Simulation summary

polar orthorhombic ZrO2 (space group 29) with a cation-site Ti fraction of 6.25% ((111)-oriented film at +2% biaxial strain, single Zr30Ti2O64 special quasirandom structure) was studied in r2SCAN+rVV10, where its mean Bader net atomic charge on titanium equals 2.35 e, its mean Bader net atomic charge on zirconium equals 2.69 e and its mean Bader net atomic charge on oxygen equals -1.34 e.
polar orthorhombic (Pca21) Hf0.5Zr0.5O2 with Ti on 6.25% of the cation sites ((111) film at +1% biaxial strain, one quasi-random Hf15Zr15Ti2O64 cell) was studied in r2SCAN+rVV10, where its mean Bader net atomic charge on titanium equals 2.36 e, its mean Bader net atomic charge on hafnium equals 2.73 e, its mean Bader net atomic charge on zirconium equals 2.69 e and its mean Bader net atomic charge on oxygen equals -1.35 e.